DFT results

rVV10 predicts that a neutral vacancy on the hafnium sublattice in HfBr₂I₂ [P2/c, No. 13] (30-atom cell, μi = μi(pure element)) has a formation energy of 7.36 eV.
PBEsol predicts that a neutral vacancy on the oxygen sublattice (site 6 of 6) in Cd₃InAlO₆ [R3m, No. 160] (33-atom cell, μi = μi(pure element)) has a formation energy of 3.37 eV.